DFT results

Formula, Symmetry, Theory, Result
CeTiGe, P4/nmm, r2SCAN, site moments (Ce) 1.10 μB; site moments (Ti) 0.76 μB; site moments (Ge) -0.06 μB
RaEu2PdO5, P4/mbm, r2SCAN, site moments (Eu) 6.03 μB; site moments (Pd) -0.06 μB
FeCo7Rh2, P-1, r2SCAN, site moments (Fe) 3.05 μB; site moments (Rh) 0.83 μB
VMo5Cr4, P4/mmm, r2SCAN, site moments (V) 0.41 μB